First-principles data

TaBS (R-3m) | r2SCAN+rVV10 | average interband ε₂ between 800 and 2500 nm 19
AcNpO4(OH)2 (P-1) | DFT-HSE06 | theoretical VBM–CBM gap 3.21 eV
C20H36N4O4P2S4 (P-1, no. 2) | r2SCAN+rVV10 | hole effective mass at 11° from [110] 2.7 mₑ | hole effective mass at 7° from [1−10] 6.1 mₑ
Zr3RhPt2Zn3 (P-62m, no. 189) | DFT-r2SCAN | nearest-neighbour Rh–Zn distance 2.60 angstrom | nearest-neighbour Pt–Zn distance 2.67 angstrom | nearest-neighbour Zr–Pt distance 2.81 angstrom
TaNb14W (Cmmm, no. 65) | DFT-r2SCAN | E_form 0.00 eV atom⁻¹
TiSnS2 (P63/mmc, no. 194) | DFT-r2SCAN | absolute local spin moment on Ti including SOC 0.57 Bohr magnetons | spin contribution to the total magnetic moment with SOC 0.79 μB per formula unit
Ca2IrIn3 (P63/mmc) | DFT-r2SCAN | ⟨q_Bader⟩(Ca) 1.34 e | ⟨q_Bader⟩(Ir) -1.64 e | ⟨q_Bader⟩(In) -0.35 e
Y6As5Te (C2/m, no. 12) | r2SCAN+rVV10 | occupied Te 5s band center relative to the Fermi level -12.47 eV | n(Te 5p) per atom summed over filled states 4.5 | occupied Te 5p band center relative to the Fermi level -4.09 eV
C8H3B2Br4MnO3 (P-1, no. 2) | r2SCAN+rVV10 | hole effective mass m_h* at 6° from [100] 27 mₑ | hole effective mass m_h* at 11° from the b* axis 44 mₑ
MgTiSiO5 (P1, no. 1) | DFT-r2SCAN | CBM effective mass 4.70 mₑ
NaCrZr2F11 (C2/m) | r2SCAN+U | volume 14.6 Å³ per atom
auricupride (Cu3Au) | DFT-r2SCAN | real part of the relative permittivity at 633 nm -10 | ε_2 at 633 nm 8.9